| Compound | Space group | System | Method | Result |
|---|---|---|---|---|
| As1 Br1 Sn2 | Amm2 | +3% uniaxial strain along [100], other dimensions held | rev-vdW-DF2 | strain energy 3.995 meV per atom; stress along the uniaxial loading direction (positive for tension) 1.651 GPa |
| Al2 As1 Ga1 Sb2 | P3m1 | -2.25% biaxial strain in the (0001) plane | DFT-r2SCAN | strain energy 12.71 meV per atom; mean in-plane stress σ∥ (positive = tensile) -3.348 GPa |
| Hg1 Se1 Te2 Zn2 | P3m1 | +1.5% biaxial strain in the (10-10) plane | PET-OMAD-S (machine-learned potential) | strain energy 3.244 meV per atom; mean in-plane stress σ∥ (positive = tensile) 1.200 GPa |
| Ta2NbMoP4 | P3m1 | +4.5% biaxial strain in the (0001) plane, other dimensions held | PET-OMAD-S (machine-learned potential) | strain energy 64.73 meV per atom; mean in-plane stress σ∥ (positive = tensile) 13.92 GPa |
| triclinic NiV2O6 | - | -2% uniaxial strain along [001] | PET-OMat-S (machine-learned potential) | strain energy 1.908 meV per atom; stress along the uniaxial loading direction (positive for tension) -2.639 GPa |
| L12-ordered Fe3Pt | - | -1% biaxial strain in the (001) plane | CHGNet 0.3.0 (machine-learned potential) | strain energy 0.245 meV per atom; mean in-plane stress σ∥ (positive = tensile) -0.323 GPa |
| C | Fmmm | +2% uniaxial strain along [100], other dimensions held | optB88-vdW | strain energy 11.15 meV per atom; stress along the uniaxial loading direction (positive for tension) 19.92 GPa |
| Al1 O4 Ta1 | Cmmm | +1% biaxial strain in the (100) plane | DFT-PBE | strain energy 3.358 meV per atom; mean in-plane stress σ∥ (positive = tensile) 5.374 GPa |